DFT results

| Crystal | Symmetry | Case | Theory | Remark | Result |
|---|---|---|---|---|---|
| magnesia (MgO) | - | Hg(Mg) defect, charge -1, spin 1/2, about Oh symmetry, nucleus: O with 6 Mg at 2.08 to 2.13 Å, 4.74 Å from the atom with the most spin, mean of 24 alike | PBEsol on HSE06 geometries | - | isotropic ¹⁷O hyperfine coupling a -7.89 MHz; axial ¹⁷O hyperfine coupling b (A∥ = a + 2b) -0.19 MHz; quadrupole coupling eQVzz/h of ¹⁷O 0.47 MHz; net spin on the atom (in its Voronoi cell) 0.002 electrons |
| monoclinic zirconium oxide | P2_1/c, #14 | N(O)–Ta(Zr) center, charge +1, spin 1/2, on the O site with 3 Zr at a mean 2.09 Å, about C1 symmetry, nucleus: O with 1 Ta at 1.93 Å and 2 Zr at 2.17 to 2.24 Å, 2.67 Å from the atom with the most spin | DD-PBE0 on HSE06 geometries | this charge is never the stable one | isotropic ¹⁷O hyperfine coupling a -14.5 MHz; axial ¹⁷O hyperfine coupling b (A∥ = a + 2b) -10.1 MHz; quadrupole coupling eQVzz/h of ¹⁷O -1.50 MHz; net spin on the atom (in its Voronoi cell) 0.060 electrons |
| ferroelectric orthorhombic hafnium dioxide | - | C(O)–Sc(Hf) center, charge 0, spin 1/2, on the O site with 3 Hf at a mean 2.10 Å, about C1 symmetry, nucleus: O with 3 Hf at 2.04 to 2.12 Å, 2.65 Å from the atom with the most spin | r²SCAN on HSE06 geometries | this charge is never the stable one; the electron may be partly the host's own; in a test radical the isotropic part was over 25% off the all-electron value | isotropic ¹⁷O hyperfine coupling a -12.4 MHz; axial ¹⁷O hyperfine coupling b (A∥ = a + 2b) -4.29 MHz |
| alpha-aluminium oxide | - | C(Al)–Y(Al) center, charge +2, spin 1/2, about C1 symmetry, nucleus: O with 2 Al at 1.76 to 1.81 Å and 1 Y at 2.02 Å, 2.39 Å from the atom with the most spin | PBEsol on HSE06 geometries | - | isotropic ¹⁷O hyperfine coupling a -15.9 MHz; axial ¹⁷O hyperfine coupling b (A∥ = a + 2b) -22.4 MHz; quadrupole coupling eQVzz/h of ¹⁷O -1.63 MHz; net spin on the atom (in its Voronoi cell) 0.142 electrons |
| HfZrO4 | Pc | Mg on Hf's site next to Sr on Hf's site, polar orthorhombic phase, Hf and Zr in alternate (001) planes, charge -1, spin 1/2, about C1 symmetry, nucleus: O with 1 O at 1.33 Å, 1 Mg at 2.04 Å, 1 Sr at 2.42 Å and 1 Zr at 2.50 Å, 1.33 Å from the atom with the most spin | PBEsol on HSE06 geometries | this charge is never the stable one | isotropic ¹⁷O hyperfine coupling a -19.7 MHz; axial ¹⁷O hyperfine coupling b (A∥ = a + 2b) -67.2 MHz; net spin on the atom (in its Voronoi cell) 0.379 electrons |